DFT results

YSbSe (space group I4/mmm, tetragonal) by WC → density of states within about 0.2 eV of the Fermi energy 0.074 states/eV per atom
Ta2CrRu (space group Fm-3m, cubic) by GGA-PBEsol → density of states within about 0.2 eV of the Fermi energy 0.305 states/eV per atom, average electron speed at the Fermi level 4.727 10⁵ m/s, shear modulus (VRH average) 112.9 GPa, E_VRH 296.4 GPa, elastic tensor component C11 488.8 GPa, elastic tensor component C12 152.2 GPa